According to a mean-field microkinetic model on rev-vdW-DF2 (worse than guessing on published processes), the thermal ALD cycle RuOF4 / purge / CH3CH2OH / purge for Ru on Ru(0001) (doses: 10 Pa for 2 s then 100 Pa for 10 s, with 5 s purges) (remark: this model missed its lab check; no growth of Ru, with solid RuO2 favoured; that may be false, as this functional puts deposition too far uphill) has a net Ru growth per cycle (200 °C) of 0.00 atoms/nm² and a net Ru growth per cycle (300 °C) of 0.00 atoms/nm².